CuGaSeS [No. 9] / DFT-r2SCAN / band center ε_4p − E_VBM of occupied Se states -3.80 eV / per-atom electron population of the occupied S(3p) states 4.7 / band center ε_3p − E_VBM of occupied S states -4.45 eV